compound; symmetry; system; theory; remark; result; lab value
Ge2SiN4; P21/m; (010) surface, 6.0 Å film; vdW-DF-C09; -; ionisation energy 6.13 eV; -
GeSe2; -; aluminum substitutional on germanium in a sheet, 12.5% Al-doped; LDA; -; workfunction 4.84 eV; -
LaPd2Sb2; P4/nmm; neutral antimony monovacancy (5-fold site), 30-atom supercell, referenced to the pure elements; PBEsol; -; defect formation enthalpy ΔHf 3.04 eV; -
Ni6PGa2; P-62m; -; r2SCAN; doubtful: it includes the strain energy of another functional's geometry; formation energy -0.40 eV atom⁻¹; -
LaPtIn(10-10) slab; P-62m; 19.8 Å thick layer; PBEsol; -; workfunction 2.95 eV; -
NbAs2; C2/m; neutral niobium monovacancy, 36-atom host supercell, Nb-rich regime; PBE; -; defect formation enthalpy ΔHf 3.96 eV; -
PtTe2(10-10) slab; P-3m1; 3.5 Å thick layer; PBE; doubtful: it includes the strain energy of another functional's geometry; surface energy 0.24 J/m2; -
defect chalcopyrite CdAl2Te4; -; -; PET-OMAD-S (machine-learned potential); -; volume per atom 31.6 Å^3/atom; -
K2MnV2O7; P-421m; neutral K vacancy, 24-atom cell, from the pure elements; PBE; doubtful: it includes the strain energy of another functional's geometry; defect formation enthalpy ΔHf 3.08 eV; -
SnGe2; P-3m1; Bi substituting for Sn, 1 in 8; revTPSS; doubtful: it includes the strain energy of another functional's geometry; substitution energy E_sub 0.66 eV; -
TiTaAl4; Amm2; (010) surface, 5.8 Å film; r2SCAN; -; mean density of states in a window of roughly ±0.2 eV centred on EF 0.536 states/eV per atom; -
Sn4SSe7; Pm; sheet, 1 layer; PBE+D3(BJ); -; formation energy -0.29 eV atom⁻¹; -
BN; P-6m2; neutral N vacancy (site 2 of 2), 48-atom cell, N-rich; rev-vdW-DF2; -; defect formation enthalpy ΔHf 7.92 eV; -
WReO6; P4/mmm; chlorine substitutional on oxygen (next to 2 W), 8.33% Cl-doped; PBEsol; -; "a 5.296 angstrom; lattice constant c 3.860 angstrom; average of the 2 shortest interatomic distances from the doping site 2.343 angstrom; ΔV_atom/V_atom -0.362 %"; -
YAlSi(110) slab; Cmcm; 14.8 Å thick layer; PBE; -; mean density of states in a window of roughly ±0.2 eV centred on EF 0.453 states/eV per atom; -
Li3Sb; P63/mmc; (11-20) surface, 6.8 Å film; PBE+D3; -; ionisation energy 4.19 eV; Li3Sb (α, Na3As type, P63/mmc): ionisation energy = 3.9 eV (photoemissive threshold)
In2BAs3; Imm2; -; PBEsol; -; theoretical band gap 0.00 eV; -
tetragonal GeAs(100) slab; -; 9.3 Å thick layer; WC; doubtful; mean density of states in a window of roughly ±0.2 eV centred on EF 0.428 states/eV per atom; -
ordered InSe0.5S0.5; P3m1; neutral sulfur on the selenium site (site 2 of 2), cell size N_atoms = 32; PBE+D3(BJ); -; "mean outward displacement of first-shell atoms from the defect site -0.030 angstrom; greatest distance moved by any host atom 0.031 angstrom"; -
ThSe2S; Pm; -; mBJ; doubtful; average electron effective mass 0.49 m₀; -
Bi2InSbS2Te4; Pm; -; SevenNet-0+D3(BJ) (machine-learned potential); -; volume per atom 29.4 Å^3/atom; -
MoCrAl(110) slab; I4mm; 8.8 Å thick layer; r2SCAN; doubtful: it includes the strain energy of another functional's geometry; surface energy 2.34 J/m2; -
SnCuO2; P4mm; isolated sheet, 1 monolayer; PBE+D3(BJ); doubtful; workfunction 5.16 eV; -
NbWS4; P-6m2; tantalum substitutional on niobium, 11.1% Ta-doped; GFN1-xTB (tight binding); -; mean density of states in a window of roughly ±0.4 eV centred on EF 0.477 states/eV per atom; -
MgTiO3; -; (0001)-cut slab, ca. 9 Å thick; rev-vdW-DF2; -; theoretical band gap 2.10 eV; -
NiFe(11-20) slab; P-6m2; 8.6 Å thick layer; optB88-vdW; -; theoretical band gap 0.00 eV; -
Ga3P2As(11-20) slab; P3m1; 3.9 Å thick layer; HSE06@PBE; -; theoretical band gap 2.52 eV; -
ordered Zr0.5Ti0.5Se2; P2/m; isolated sheet, thickness of 3 layers; PBE+D2; -; workfunction 5.37 eV; -
TaNbO5; Pmc21; -; PBE; doubtful: it includes the strain energy of another functional's geometry; formation energy -2.68 eV atom⁻¹; -
Al4GeO8; C2/m; (001) surface, 7.6 Å film; LDA; -; theoretical band gap 1.86 eV; -
Rh2O3(II)-type In2O3(100) slab; -; 4.0 Å thick layer; PET-OMat-S (machine-learned potential); -; surface energy 1.06 J/m2; -
Sn4GeC3; P-43m; -; PET-MAD-S 1.6 (machine-learned potential); -; formation energy 0.77 eV atom⁻¹; -